{"compound": "hexagonal ZrB2 (zirconium diboride)", "space_group": "#191", "system": "vacancy-mediated Bi diffusion, occupying the Zr lattice site, associated with a missing Zr atom", "method": "r²SCAN", "remark": "not checked against measurements; an upper bound; activation energies built on it missed their lab check", "migration barrier (within the (001) plane) [eV]": 5.29, "upper bound on the migration barrier (in all three dimensions) [eV]": 8.34, "top of the highest hop in which the guest moves (above the lowest guest-vacancy pair) [eV]": 1.08}
{"compound": "monoclinic hafnium oxide", "space_group": "#14", "system": "defect pair of substitutional W on the Hf site and substitutional Si on the Hf site, net spin moment: 2 μB for charge -2, 1 μB for charge -3, metastable defect configuration for charge -2", "method": "HSE", "remark": "the pair isn't bound at some charges; such energies were too low in their lab check", "vertical photoionization energy (electron release from charge -3) [eV]": 1.09}
{"compound": "interstitial O near the interface of amorphous ZrO2 on amorphous Al2O3", "system": "5.3 Å into the amorphous ZrO2 from interface 1, bonded to 1 O + 2 Zr at charge +2, bonded to 3 Zr at charge -2", "method": "TASK", "remark": "one site in one model; shallow levels aren't counted; the defect moves or rebonds away from this site; its depth differs with its charge", "stable charge with the Fermi level at the VBM of amorphous ZrO2 [e]": 2, "stable charge with the Fermi level at the CBM of amorphous ZrO2 [e]": -2}
{"compound": "reactant complex (RC) of the protolysis NbBr5(g) + H2O2(g) → Nb(OOH)Br4(g) + HBr(g)", "system": "2S+1 = 1", "method": "PBE0-D3(BJ)//ωB97X-D3(BJ)", "remark": "not checked against measurements", "enthalpy at 298 K relative to the separated reactants [kJ/mol]": -56.3}
{"compound": "hydroxylated wurtzite ZnO(0001) surface with 5.6 OH per nm² in bridge sites", "system": "Hf atom (bonded to 4 N, and to 2 O of the surface) of intact adsorbed Hf(NMe2)4, 0.92 nm⁻² coverage", "method": "HSE06 ΔSCF on r²SCAN+rVV10 geometries", "remark": "not checked against measurements; the slab has an unscreened polarization field; a bond of the surface opens; less sure for a transition metal in a compound", "core-level Hf 4f7/2 binding-energy shift (relative to Hf bonded to 4 N in gaseous Hf(NMe2)4) [eV]": -1.69}
{"compound": "amorphous In-Ga-Zn oxide (In:Ga:Zn = 1:1:2)", "system": "Ga atom (bonded to 4 O; 3.83 Å from the defect) at an O vacancy (charge +2; the missing O was bonded to 1 Ga and 3 Zn; nearest metals Zn at 2.2 Å, Zn at 2.3 Å, Zn at 2.3 Å, Ga at 2.7 Å and Zn at 3.2 Å)", "method": "LAK on r²SCAN geometries", "remark": "such values missed their lab check; a learned potential made the glass; the sign means little, as η is near 1", "quadrupole coupling C_Q of ⁷¹Ga [MHz]": -18.2}
{"compound": "HCO adsorbed on Ru(10-15) precovered with 1.2 chd per nm²", "system": "1.69 nm² cell, chd: 1,3-cyclohexadiene", "method": "rev-vdW-DF2", "shortest bond from adsorbate C to surface Ru [Å]": 2.08, "shortest bond from adsorbate H to surface Ru [Å]": 1.88, "shortest bond from adsorbate O to surface Ru [Å]": 2.17, "C-H bond length within the adsorbate [Å]": 1.21, "C-O bond length within the adsorbate [Å]": 1.37}
{"compound": "fluorinated anatase TiO2(101), with 5.2 terminal F and 5.2 bridging F per nm²", "system": "O atom (bonded to H and C; donating an H bond to F) of intact adsorbed HCOOH, coverage 0.86 per nm²", "method": "r²SCAN on r²SCAN+rVV10 geometries", "Bader charge of O (ground state) [e]": -1.21, "Bader charge of O (with the core hole, counting its charge) [e]": -0.71, "adsorbate's gain of Bader electrons with the core hole (which overstates the charge transfer)": 0.17}
{"compound": "bare Ta(110)", "system": "surface Ta atom (bonded to 10 Ta, and to O of the adsorbate; 0.2 Å above the adsorbate-free surface's top heavy atom; one of 2 alike) beside intact adsorbed acetylacetone (enol), coverage 0.81 per nm²", "method": "RPBE ΔSCF on r²SCAN+rVV10 geometries", "remark": "its lab check passed, but had no case like this", "core-level Ta 4f7/2 binding energy (from the Fermi level, calibrated to one measured line) [eV]": 22.24, "core-level Ta 4f7/2 binding-energy shift (relative to the substrate's own line) [eV]": 0.67}
{"compound": "H interstitial in 3:1:2 (In:W:Zn) amorphous In-W-Zn oxide", "system": "mean across samples, EF at CBM, reservoir ½H2", "method": "HSE", "remark": "a learned potential made the glass; not checked against measurements; single trapped electrons weren't searched, and may be lower in hybrids", "formation energy at the most stable site (charge +1) [eV]": -0.67, "formation energy at the most stable site (charge -1, counting only the hydride at -1) [eV]": 0.04}
{"compound": "amorphous 5:1:6 indium-gallium-zinc oxide", "system": "H on metal at interstitial H (charge -1)", "method": "HSE06 on r²SCAN geometries", "remark": "such values missed their lab check, which had only other elements; a learned potential made the glass; some sites include a lasting rearrangement of the glass; most sites probably have a lower form", "size of the quadrupole coupling C_Q of ²H (mean over the 3 sites where it's bonded to 1 In and 2 Zn) [MHz]": 0.059, "size of the quadrupole coupling C_Q of ²H (mean over the 6 sites where it's bonded to 2 Zn) [MHz]": 0.054}
{"compound": "gaseous GeCl3(NHtBu)", "system": "name: (tert-butylamino)trichlorogermane", "method": "binary-encounter-Bethe (BEB) theory on G0W0 levels//ωB97X-D3(BJ)", "remark": "not checked against measurements", "total electron-impact ionization cross section at 10 eV [Å²]": 0.0267, "total electron-impact ionization cross section at 12 eV [Å²]": 0.334, "total electron-impact ionization cross section at 15 eV [Å²]": 3.12, "total electron-impact ionization cross section at 20 eV [Å²]": 9.44, "total electron-impact ionization cross section at 30 eV [Å²]": 18.3, "total electron-impact ionization cross section at 50 eV [Å²]": 25.5}
{"compound": "tetragonal HfO2:Sc,V (P42/nmc, 6.25% Sc and 6.25% V relative to all cations)", "system": "stress-free, Hf28Sc2V2O64 SQS supercell, one configuration", "method": "GGA-PBEsol", "remark": "not checked against measurements; the tetragonal cell is distorted, and is tetragonal only on average", "shortest edge of the pseudocubic cell [Å]": 5.041, "middle edge of the pseudocubic cell [Å]": 5.055, "longest edge of the pseudocubic cell [Å]": 5.171}
{"compound": "Si3H8(a) → SiH3SiH2SiH2(a) + H(a) on Si-terminated NiSi2(111) predosed to a coverage of 15.6 Ni atoms/nm²", "system": "surface cell area 1.15 nm²", "method": "harmonic transition-state theory on RPBE//rev-vdW-DF2", "remark": "an adsorbate has partly split; an adsorbed state may be short-lived", "log10 of the backward rate constant in s⁻¹ (300 °C, per site at unit coverages)": 7.3}
{"compound": "a-SiO2 with 4.1 surface OH sites per nm²", "system": "band of the Si-O stretch of O bonded to Hf and Si (mixed with the symmetric Hf-O stretch of O bonded to Hf and Si; motion of the slab's own bonds; the higher in wavenumber of 2 such; one mode per cell) at the reacting site before the step (O)2HfCl2* + H2O → (O)2HfCl(OH)* + HCl (earlier: HfCl4 binds at O-H and loses Cl as HCl, then the grafted group loses Cl as HCl to another O-H), cell area 1.5 nm²", "method": "r²SCAN+rVV10", "remark": "not checked against measurements; one small patch, and a learned potential made the glass", "infrared intensity (per cell, field normal to the surface) [km/mol]": 380}
{"compound": "gaseous AlMe(SMe)", "system": "name: (methanethiolato)(methyl)aluminium", "method": "binary-encounter-Bethe (BEB) theory on G0W0 levels//ωB97X-D3(BJ)", "remark": "not checked against measurements", "electron energy at the peak of the ionization cross section [eV]": 60}